Simulation summary

Rb2AgSbCl6 (space group P21/c) | HSE06 | calculated band gap: 3.84 eV